Relaxed structures from a DFT study of interstitial Cu at the threading edge (a-type) dislocation in ZnO (P63mc)

They can include metastable forms and reference structures, such as a clean host or a free molecule. Learned potentials proposed many of the starting structures, and made any amorphous part.

The defect in the perfect supercell (CuO336Zn336, charge +1), relaxed in r2SCAN:
673
Lattice="17.7938 -19.6126 0 21.0291 19.6126 0 0 0 10.4225" pbc="T T T"
Zn 17.807 -17.751 0.004
Zn 16.176 -14.927 0.003
Zn 14.547 -12.12 0.012
Zn 17.807 -12.12 0.012
Zn 1.628 -0.953 0.013
Zn 33.959 -0.954 0.012
Zn 3.259 1.871 0.013
Zn 32.329 1.869 0.012
Zn 35.575 1.861 0.003
O 17.8 -17.747 1.997
O 16.176 -14.934 1.996
O 19.461 -14.913 1.972
O 22.664 -14.936 1.973
O 11.31 -12.128 1.973
O 14.552 -12.134 1.99
O 17.8 -12.134 1.99
O 21.043 -12.127 1.972
O 24.272 -12.136 1.963
O 9.699 -9.332 1.964
O 12.937 -9.333 1.968
O 16.176 -9.334 1.97
O 19.416 -9.333 1.967
O 22.654 -9.331 1.962
O 25.886 -9.336 1.958
O 8.086 -6.534 1.961
O 11.321 -6.533 1.961
O 14.558 -6.534 1.961
O 17.795 -6.534 1.961
O 21.032 -6.533 1.959
O 24.268 -6.533 1.957
O 27.501 -6.536 1.957
O 30.734 -6.54 1.959
O 6.47 -3.735 1.963
O 9.705 -3.733 1.959
O 12.941 -3.733 1.957
O 16.177 -3.733 1.956
O 19.412 -3.733 1.955
O 22.648 -3.733 1.955
O 25.883 -3.734 1.957
O 29.117 -3.736 1.961
O 32.35 -3.741 1.967
O 37.205 -0.99 1.972
O 1.619 -0.941 1.99
O 4.855 -0.934 1.971
O 8.09 -0.932 1.962
O 11.325 -0.932 1.957
O 14.559 -0.932 1.954
O 17.794 -0.932 1.953
O 21.029 -0.932 1.953
O 24.264 -0.932 1.955
O 27.498 -0.933 1.96
O 30.732 -0.935 1.969
O 33.969 -0.942 1.989
O 3.243 1.872 1.99
O 6.476 1.87 1.968
O 9.71 1.87 1.959
O 12.943 1.869 1.954
O 16.177 1.869 1.952
O 19.411 1.869 1.952
O 22.645 1.869 1.954
O 25.878 1.869 1.958
O 29.111 1.87 1.966
O 32.345 1.871 1.989
O 35.581 1.865 1.996
O 8.097 4.673 1.962
O 11.328 4.671 1.956
O 14.56 4.67 1.953
O 17.794 4.67 1.952
O 21.027 4.67 1.953
O 24.26 4.671 1.956
O 27.491 4.672 1.962
O 30.718 4.676 1.972
O 33.921 4.699 1.972
O 9.71 7.474 1.958
O 12.943 7.471 1.955
O 16.177 7.471 1.954
O 19.411 7.47 1.954
O 22.645 7.471 1.956
O 25.878 7.472 1.958
O 29.11 7.476 1.964
O 11.325 10.273 1.956
O 14.559 10.27 1.956
O 17.794 10.27 1.957
O 21.028 10.27 1.958
O 24.263 10.271 1.959
O 27.497 10.275 1.96
O 16.174 13.067 1.962
O 19.411 13.067 1.963
O 22.648 13.067 1.963
O 25.881 13.073 1.962
O 17.79 15.86 1.972
O 21.032 15.86 1.973
O 24.266 15.873 1.969
Zn 14.483 -15.832 2.522
Zn 17.87 -15.832 2.522
Zn 37.205 0.848 2.523
Zn 21.069 -15.874 2.612
Zn 22.662 -13.065 2.596
Zn 12.92 -13.041 2.612
Zn 16.177 -13.048 2.605
Zn 19.433 -13.04 2.612
Zn 11.314 -10.255 2.595
Zn 14.556 -10.251 2.6
Zn 17.798 -10.25 2.599
Zn 21.039 -10.254 2.595
Zn 24.271 -10.266 2.589
Zn 27.503 -10.272 2.585
Zn 9.703 -7.463 2.59
Zn 12.939 -7.459 2.59
Zn 16.177 -7.458 2.591
Zn 19.415 -7.458 2.589
Zn 22.651 -7.461 2.587
Zn 25.883 -7.468 2.585
Zn 29.115 -7.474 2.585
Zn 4.86 -4.676 2.592
Zn 8.091 -4.668 2.589
Zn 11.325 -4.663 2.587
Zn 14.56 -4.662 2.586
Zn 17.795 -4.662 2.585
Zn 21.03 -4.662 2.584
Zn 24.264 -4.665 2.584
Zn 27.496 -4.671 2.586
Zn 30.727 -4.677 2.589
Zn 3.251 -1.88 2.601
Zn 6.48 -1.87 2.593
Zn 9.711 -1.866 2.587
Zn 12.944 -1.864 2.584
Zn 16.178 -1.863 2.582
Zn 19.411 -1.864 2.581
Zn 22.645 -1.864 2.582
Zn 25.877 -1.867 2.585
Zn 29.107 -1.872 2.591
Zn 32.336 -1.881 2.599
Zn 35.569 -1.902 2.612
Zn 1.64 0.923 2.606
Zn 4.873 0.929 2.6
Zn 8.1 0.934 2.59
Zn 11.33 0.935 2.584
Zn 14.562 0.936 2.581
Zn 17.794 0.936 2.58
Zn 21.026 0.936 2.581
Zn 24.258 0.935 2.583
Zn 27.488 0.932 2.589
Zn 30.715 0.927 2.599
Zn 33.948 0.922 2.605
Zn 6.492 3.737 2.595
Zn 9.717 3.737 2.587
Zn 12.946 3.736 2.582
Zn 16.178 3.736 2.58
Zn 19.41 3.736 2.58
Zn 22.641 3.736 2.582
Zn 25.871 3.736 2.586
Zn 29.097 3.736 2.594
Zn 32.313 3.738 2.611
Zn 8.098 6.541 2.589
Zn 11.328 6.538 2.584
Zn 14.56 6.536 2.582
Zn 17.793 6.536 2.581
Zn 21.027 6.536 2.582
Zn 24.259 6.537 2.584
Zn 27.491 6.54 2.589
Zn 30.72 6.546 2.597
Zn 12.941 9.336 2.583
Zn 16.175 9.335 2.583
Zn 19.41 9.334 2.584
Zn 22.645 9.335 2.585
Zn 25.88 9.338 2.587
Zn 29.111 9.345 2.59
Zn 14.554 12.133 2.587
Zn 17.792 12.131 2.588
Zn 21.03 12.132 2.589
Zn 24.267 12.134 2.589
Zn 27.5 12.141 2.588
Zn 16.166 14.925 2.595
Zn 19.411 14.925 2.597
Zn 22.656 14.926 2.596
Zn 21.047 17.711 2.612
Cu 16.178 -16.807 4.045
O 14.517 -15.854 4.611
O 17.836 -15.852 4.612
O 21.044 -15.878 4.59
O 12.937 -13.06 4.59
O 19.417 -13.06 4.59
O 22.649 -13.072 4.575
O 16.176 -13.017 4.588
O 11.322 -10.264 4.574
O 21.032 -10.263 4.573
O 24.265 -10.271 4.567
O 27.498 -10.273 4.563
O 14.556 -10.249 4.578
O 17.798 -10.249 4.577
O 9.707 -7.467 4.567
O 12.94 -7.46 4.568
O 16.177 -7.46 4.569
O 19.414 -7.46 4.567
O 22.647 -7.466 4.565
O 25.88 -7.471 4.563
O 29.113 -7.474 4.563
O 4.861 -4.676 4.569
O 8.092 -4.669 4.566
O 11.325 -4.665 4.564
O 14.559 -4.663 4.563
O 17.794 -4.663 4.562
O 21.029 -4.664 4.562
O 24.263 -4.667 4.562
O 27.495 -4.671 4.564
O 30.727 -4.676 4.567
O 3.253 -1.881 4.579
O 6.479 -1.871 4.571
O 9.71 -1.866 4.565
O 12.943 -1.865 4.561
O 16.177 -1.864 4.56
O 19.411 -1.864 4.559
O 22.645 -1.865 4.56
O 25.877 -1.868 4.563
O 29.108 -1.872 4.569
O 32.334 -1.882 4.577
O 35.578 -1.879 4.59
O 1.667 0.906 4.588
O 4.875 0.927 4.578
O 8.098 0.933 4.568
O 11.328 0.935 4.562
O 14.561 0.936 4.559
O 17.794 0.936 4.558
O 21.027 0.936 4.558
O 24.259 0.935 4.561
O 27.489 0.932 4.566
O 30.713 0.926 4.577
O 33.92 0.905 4.587
O 37.204 0.888 4.612
O 6.48 3.735 4.573
O 9.711 3.736 4.565
O 12.944 3.737 4.56
O 16.177 3.737 4.558
O 19.411 3.737 4.558
O 22.644 3.737 4.56
O 25.877 3.736 4.564
O 29.108 3.734 4.573
O 32.338 3.733 4.59
O 8.09 6.538 4.567
O 11.324 6.538 4.562
O 14.559 6.538 4.559
O 17.794 6.538 4.559
O 21.029 6.538 4.56
O 24.263 6.538 4.562
O 27.498 6.538 4.567
O 30.733 6.54 4.575
O 12.94 9.338 4.561
O 16.176 9.339 4.561
O 19.411 9.339 4.562
O 22.647 9.339 4.563
O 25.883 9.339 4.565
O 29.118 9.34 4.568
O 14.555 12.138 4.565
O 17.793 12.14 4.567
O 21.03 12.14 4.567
O 24.267 12.138 4.567
O 27.503 12.14 4.566
O 16.17 14.936 4.573
O 19.411 14.94 4.575
O 22.653 14.937 4.574
O 21.039 17.734 4.59
Zn 19.474 -14.906 5.234
Zn 22.675 -14.933 5.207
Zn 11.304 -12.121 5.207
Zn 14.535 -12.095 5.217
Zn 17.818 -12.095 5.217
Zn 21.05 -12.12 5.207
Zn 24.275 -12.134 5.197
Zn 9.698 -9.33 5.198
Zn 12.931 -9.317 5.203
Zn 16.177 -9.317 5.205
Zn 19.423 -9.316 5.202
Zn 22.656 -9.328 5.196
Zn 25.886 -9.336 5.192
Zn 8.088 -6.535 5.195
Zn 11.32 -6.527 5.195
Zn 14.558 -6.525 5.195
Zn 17.796 -6.524 5.194
Zn 21.034 -6.526 5.193
Zn 24.267 -6.532 5.191
Zn 27.498 -6.539 5.191
Zn 30.73 -6.547 5.193
Zn 32.34 -3.755 5.202
Zn 6.477 -3.739 5.197
Zn 9.709 -3.732 5.193
Zn 12.943 -3.729 5.191
Zn 16.177 -3.728 5.19
Zn 19.413 -3.728 5.189
Zn 22.647 -3.73 5.189
Zn 25.879 -3.735 5.191
Zn 29.109 -3.742 5.195
Zn 1.644 -0.976 5.218
Zn 33.943 -0.977 5.217
Zn 37.205 -1.003 5.234
Zn 4.87 -0.942 5.207
Zn 8.098 -0.934 5.196
Zn 11.329 -0.931 5.191
Zn 14.561 -0.93 5.188
Zn 17.794 -0.93 5.187
Zn 21.027 -0.93 5.187
Zn 24.259 -0.932 5.189
Zn 27.489 -0.936 5.194
Zn 30.717 -0.944 5.205
Zn 3.286 1.868 5.218
Zn 6.494 1.869 5.203
Zn 9.718 1.87 5.193
Zn 12.947 1.87 5.188
Zn 16.178 1.87 5.186
Zn 19.41 1.87 5.186
Zn 22.641 1.87 5.188
Zn 25.87 1.869 5.192
Zn 29.093 1.867 5.202
Zn 32.301 1.866 5.217
Zn 8.102 4.673 5.196
Zn 11.331 4.671 5.19
Zn 14.562 4.67 5.187
Zn 17.794 4.67 5.186
Zn 21.026 4.67 5.187
Zn 24.257 4.671 5.19
Zn 27.486 4.672 5.196
Zn 30.707 4.678 5.207
Zn 33.909 4.705 5.233
Zn 9.711 7.473 5.191
Zn 12.943 7.47 5.189
Zn 16.177 7.469 5.187
Zn 19.41 7.469 5.188
Zn 22.644 7.47 5.189
Zn 25.877 7.471 5.192
Zn 29.107 7.476 5.198
Zn 11.324 10.271 5.19
Zn 14.557 10.267 5.19
Zn 17.793 10.267 5.191
Zn 21.028 10.268 5.192
Zn 24.264 10.268 5.193
Zn 27.497 10.273 5.194
Zn 16.172 13.062 5.196
Zn 19.411 13.063 5.197
Zn 22.65 13.063 5.197
Zn 25.885 13.068 5.196
Zn 17.787 15.849 5.207
Zn 21.035 15.85 5.208
Zn 24.276 15.858 5.204
Zn 17.942 -17.83 5.346
Zn 16.176 -14.77 5.346
Zn 35.439 1.782 5.345
O 19.416 -14.939 7.205
O 22.652 -14.939 7.184
O 11.319 -12.137 7.184
O 14.559 -12.137 7.193
O 17.794 -12.136 7.193
O 21.034 -12.136 7.184
O 24.267 -12.138 7.175
O 9.703 -9.336 7.175
O 12.938 -9.335 7.18
O 16.176 -9.337 7.183
O 19.415 -9.335 7.18
O 22.65 -9.335 7.174
O 25.884 -9.337 7.17
O 8.086 -6.536 7.172
O 11.322 -6.534 7.173
O 14.558 -6.535 7.173
O 17.795 -6.535 7.172
O 21.031 -6.534 7.171
O 24.267 -6.535 7.169
O 27.501 -6.537 7.169
O 30.735 -6.539 7.171
O 6.47 -3.735 7.175
O 9.705 -3.734 7.171
O 12.941 -3.734 7.169
O 16.177 -3.734 7.168
O 19.412 -3.734 7.167
O 22.648 -3.733 7.167
O 25.883 -3.734 7.168
O 29.117 -3.736 7.173
O 32.352 -3.739 7.179
O 1.62 -0.934 7.194
O 4.853 -0.933 7.184
O 8.089 -0.932 7.174
O 11.324 -0.932 7.168
O 14.559 -0.932 7.166
O 17.794 -0.932 7.165
O 21.029 -0.932 7.165
O 24.264 -0.932 7.167
O 27.499 -0.933 7.172
O 30.734 -0.934 7.183
O 33.967 -0.935 7.193
O 37.205 -0.937 7.205
O 3.238 1.868 7.194
O 6.474 1.871 7.18
O 9.709 1.87 7.171
O 12.943 1.869 7.166
O 16.177 1.869 7.164
O 19.411 1.869 7.163
O 22.645 1.869 7.165
O 25.88 1.87 7.17
O 29.113 1.87 7.179
O 32.35 1.867 7.193
O 8.092 4.672 7.174
O 11.326 4.671 7.168
O 14.56 4.671 7.165
O 17.794 4.67 7.164
O 21.028 4.67 7.165
O 24.262 4.671 7.168
O 27.496 4.672 7.173
O 30.73 4.672 7.184
O 33.966 4.673 7.205
O 9.708 7.473 7.169
O 12.942 7.471 7.166
O 16.177 7.471 7.165
O 19.411 7.471 7.165
O 22.645 7.472 7.167
O 25.88 7.472 7.17
O 29.115 7.473 7.176
O 11.325 10.273 7.168
O 14.559 10.272 7.168
O 17.794 10.272 7.168
O 21.028 10.272 7.169
O 24.263 10.272 7.17
O 27.498 10.274 7.172
O 16.176 13.072 7.173
O 19.411 13.073 7.175
O 22.646 13.072 7.175
O 25.881 13.074 7.173
O 17.793 15.872 7.184
O 21.029 15.872 7.184
O 24.264 15.874 7.181
O 17.804 -17.75 7.266
O 16.176 -14.929 7.266
O 35.577 1.862 7.265
Zn 21.05 -15.876 7.82
Zn 12.932 -13.056 7.82
Zn 19.422 -13.055 7.82
Zn 22.657 -13.068 7.81
Zn 11.317 -10.262 7.808
Zn 14.555 -10.254 7.815
Zn 17.799 -10.253 7.814
Zn 21.037 -10.261 7.807
Zn 24.27 -10.268 7.801
Zn 27.502 -10.272 7.797
Zn 9.704 -7.466 7.801
Zn 12.939 -7.46 7.803
Zn 16.177 -7.459 7.803
Zn 19.415 -7.46 7.802
Zn 22.65 -7.464 7.798
Zn 25.883 -7.469 7.797
Zn 29.115 -7.474 7.797
Zn 4.858 -4.675 7.804
Zn 8.091 -4.668 7.8
Zn 11.324 -4.664 7.798
Zn 14.56 -4.663 7.797
Zn 17.795 -4.662 7.796
Zn 21.03 -4.663 7.796
Zn 24.264 -4.666 7.796
Zn 27.496 -4.671 7.797
Zn 30.728 -4.677 7.802
Zn 3.248 -1.879 7.816
Zn 6.479 -1.87 7.805
Zn 9.711 -1.866 7.798
Zn 12.944 -1.864 7.795
Zn 16.177 -1.864 7.793
Zn 19.411 -1.864 7.793
Zn 22.645 -1.865 7.794
Zn 25.877 -1.867 7.797
Zn 29.108 -1.872 7.803
Zn 32.339 -1.881 7.814
Zn 35.577 -1.885 7.82
Zn 4.871 0.931 7.815
Zn 8.099 0.934 7.803
Zn 11.329 0.936 7.796
Zn 14.561 0.936 7.793
Zn 17.794 0.936 7.791
Zn 21.027 0.936 7.792
Zn 24.259 0.935 7.795
Zn 27.489 0.933 7.801
Zn 30.717 0.93 7.814
Zn 6.484 3.739 7.808
Zn 9.714 3.737 7.798
Zn 12.945 3.737 7.793
Zn 16.177 3.736 7.792
Zn 19.41 3.736 7.791
Zn 22.642 3.736 7.793
Zn 25.874 3.736 7.798
Zn 29.104 3.737 7.807
Zn 32.332 3.736 7.819
Zn 8.095 6.541 7.8
Zn 11.327 6.538 7.795
Zn 14.56 6.537 7.793
Zn 17.794 6.536 7.792
Zn 21.027 6.536 7.793
Zn 24.26 6.537 7.796
Zn 27.493 6.54 7.801
Zn 30.725 6.543 7.81
Zn 12.941 9.337 7.795
Zn 16.176 9.336 7.795
Zn 19.411 9.335 7.795
Zn 22.645 9.336 7.797
Zn 25.88 9.339 7.798
Zn 29.113 9.343 7.802
Zn 14.556 12.135 7.798
Zn 17.793 12.134 7.8
Zn 21.029 12.134 7.801
Zn 24.266 12.136 7.8
Zn 27.5 12.141 7.8
Zn 16.171 14.931 7.807
Zn 19.411 14.931 7.81
Zn 22.651 14.932 7.808
Zn 21.039 17.728 7.82
Zn 14.538 -15.864 7.859
Zn 17.814 -15.864 7.859
Zn 16.177 -13.024 7.863
Zn 1.661 0.91 7.864
Zn 33.927 0.91 7.863
Zn 37.205 0.911 7.859
O 14.55 -15.871 9.836
O 17.803 -15.871 9.837
O 21.042 -15.879 9.796
O 12.938 -13.062 9.796
O 16.177 -13.06 9.829
O 19.415 -13.061 9.796
O 22.649 -13.072 9.787
O 11.322 -10.266 9.785
O 14.558 -10.266 9.792
O 17.795 -10.266 9.792
O 21.031 -10.266 9.784
O 24.265 -10.271 9.778
O 27.499 -10.273 9.774
O 9.706 -7.467 9.778
O 12.941 -7.466 9.78
O 16.177 -7.466 9.781
O 19.412 -7.465 9.779
O 22.647 -7.467 9.776
O 25.881 -7.47 9.774
O 29.115 -7.472 9.774
O 4.857 -4.671 9.782
O 8.09 -4.668 9.778
O 11.325 -4.666 9.776
O 14.559 -4.666 9.775
O 17.794 -4.666 9.774
O 21.029 -4.666 9.773
O 24.263 -4.667 9.773
O 27.497 -4.67 9.775
O 30.731 -4.672 9.779
O 3.24 -1.871 9.793
O 6.474 -1.868 9.782
O 9.708 -1.866 9.776
O 12.942 -1.866 9.773
O 16.177 -1.865 9.771
O 19.411 -1.865 9.77
O 22.645 -1.866 9.771
O 25.88 -1.867 9.774
O 29.114 -1.869 9.78
O 32.348 -1.871 9.791
O 35.578 -1.876 9.796
O 1.63 0.928 9.829
O 4.858 0.934 9.792
O 8.092 0.934 9.78
O 11.326 0.935 9.774
O 14.56 0.935 9.77
O 17.794 0.936 9.769
O 21.028 0.935 9.77
O 24.262 0.935 9.773
O 27.495 0.933 9.779
O 30.729 0.933 9.791
O 33.958 0.928 9.828
O 37.205 0.925 9.837
O 6.477 3.736 9.784
O 9.709 3.736 9.776
O 12.943 3.737 9.771
O 16.177 3.737 9.769
O 19.411 3.737 9.769
O 22.645 3.737 9.771
O 25.878 3.736 9.775
O 29.111 3.735 9.784
O 32.34 3.733 9.795
O 8.089 6.539 9.778
O 11.324 6.538 9.773
O 14.559 6.538 9.771
O 17.794 6.538 9.77
O 21.029 6.538 9.771
O 24.264 6.538 9.774
O 27.499 6.538 9.778
O 30.733 6.539 9.787
O 12.94 9.339 9.773
O 16.176 9.339 9.773
O 19.411 9.339 9.773
O 22.647 9.339 9.774
O 25.883 9.339 9.776
O 29.118 9.341 9.78
O 14.556 12.139 9.776
O 17.793 12.14 9.778
O 21.03 12.14 9.778
O 24.267 12.139 9.778
O 27.502 12.141 9.778
O 16.172 14.938 9.784
O 19.412 14.941 9.787
O 22.651 14.939 9.785
O 21.038 17.737 9.796
Zn 19.446 -14.922 10.409
Zn 22.667 -14.936 10.417
Zn 11.309 -12.126 10.417
Zn 21.044 -12.125 10.417
Zn 24.274 -12.135 10.408
Zn 9.7 -9.331 10.408
Zn 12.936 -9.326 10.412
Zn 16.177 -9.325 10.414
Zn 19.418 -9.325 10.412
Zn 22.654 -9.329 10.407
Zn 25.886 -9.336 10.403
Zn 8.088 -6.535 10.405
Zn 11.322 -6.53 10.406
Zn 14.559 -6.528 10.406
Zn 17.795 -6.528 10.405
Zn 21.032 -6.529 10.404
Zn 24.266 -6.533 10.402
Zn 27.499 -6.538 10.402
Zn 30.732 -6.543 10.404
Zn 6.475 -3.737 10.408
Zn 9.708 -3.733 10.404
Zn 12.943 -3.73 10.402
Zn 16.177 -3.729 10.401
Zn 19.412 -3.73 10.4
Zn 22.646 -3.731 10.4
Zn 25.88 -3.734 10.402
Zn 29.112 -3.739 10.406
Zn 32.345 -3.747 10.412
Zn 37.205 -0.973 10.41
Zn 4.863 -0.938 10.415
Zn 8.095 -0.934 10.407
Zn 11.328 -0.932 10.402
Zn 14.561 -0.93 10.399
Zn 17.794 -0.93 10.398
Zn 21.028 -0.931 10.398
Zn 24.261 -0.932 10.4
Zn 27.492 -0.935 10.405
Zn 30.724 -0.94 10.414
Zn 6.484 1.869 10.412
Zn 9.714 1.869 10.404
Zn 12.945 1.87 10.399
Zn 16.178 1.87 10.397
Zn 19.41 1.87 10.397
Zn 22.642 1.869 10.399
Zn 25.874 1.869 10.403
Zn 29.103 1.868 10.411
Zn 8.1 4.673 10.407
Zn 11.33 4.671 10.401
Zn 14.561 4.67 10.398
Zn 17.794 4.67 10.397
Zn 21.026 4.67 10.398
Zn 24.258 4.67 10.401
Zn 27.488 4.672 10.407
Zn 30.715 4.675 10.417
Zn 33.936 4.69 10.409
Zn 9.711 7.473 10.402
Zn 12.943 7.471 10.4
Zn 16.177 7.47 10.399
Zn 19.41 7.469 10.399
Zn 22.644 7.47 10.4
Zn 25.877 7.472 10.403
Zn 29.109 7.476 10.409
Zn 11.324 10.272 10.401
Zn 14.558 10.268 10.401
Zn 17.793 10.268 10.402
Zn 21.028 10.268 10.403
Zn 24.263 10.269 10.404
Zn 27.497 10.274 10.405
Zn 16.173 13.064 10.406
Zn 19.411 13.065 10.408
Zn 22.649 13.065 10.408
Zn 25.884 13.071 10.406
Zn 17.789 15.857 10.417
Zn 21.033 15.858 10.418
Zn 24.271 15.867 10.413
